Calculated properties

* GaAlI4 [P21/c]: HSE06 volume 46 Å³/atom
* beta-V3S: r²SCAN bulk modulus 215 GPa